| formula | functional | remark | log10 of the high-pressure-limit rate constant in s⁻¹ at 200 °C | log10 of the high-pressure-limit rate constant in s⁻¹ at 300 °C | log10 of the high-pressure-limit rate constant in s⁻¹ at 400 °C |
|---|---|---|---|---|---|
| gas-phase reaction AlCl2(OEt) → AlHCl2 + MeCHO | transition-state theory on ωB97M(2)//PBE0-D3(BJ) | not checked against measurements; the saddle lies below the separated products | -3.6 | -0.6 | 1.4 |